First-principles data

1. MgCd3Zn2Te6 [P3m1], neutral Te vacancy (site 4 of 6), 36-atom cell, from the pure elements: DFT (PBEsol) formation enthalpy 2.5 eV